Calculated properties

* hydroxylated monoclinic ZrO$_{2}$(001) surface (7.5 bridging OH/nm²), surface Zr atom (bonded to 6 O, and to O of the adsorbate; 1.1 Å below the adsorbate-free surface's top heavy atom) beside the adsorbed product of the step O-HfCl3* + H2O → O-HfCl2(OH)* + HCl (earlier: HfCl4 binds at O-H and loses Cl as HCl), coverage 0.93 per nm²: HSE06 ΔSCF on r2SCAN+rVV10 geometries (remark: its lab check passed, but had no case like this; the product may have lower forms; less sure for a transition metal in a compound) core-level Zr 3d5/2 binding-energy shift (relative to the substrate's own line) 0.27 eV